{"compound": "YCa4Te5", "space_group": "#139", "method": "r²SCAN+rVV10", "plasma frequency ωp [eV]": 2.31, "square root of the mean-square Fermi velocity [×10⁵ m/s]": 5.82, "ρλ [×10⁻¹⁶ Ω m²]": 56.3, "ωp,min [eV]": 0.78, "ħω_p (max) [eV]": 2.77, "ρ × λ (best axis) [×10⁻¹⁶ Ω m²]": 39.7}
{"compound": "RhMgBa2", "space_group": "#160", "method": "r²SCAN+rVV10", "plasma frequency ωp [eV]": 2.46, "square root of the mean-square Fermi velocity [×10⁵ m/s]": 3.60, "ρλ [×10⁻¹⁶ Ω m²]": 31.5, "ωp,min [eV]": 2.28, "ħω_p (max) [eV]": 2.54, "ρ × λ (best axis) [×10⁻¹⁶ Ω m²]": 29.3}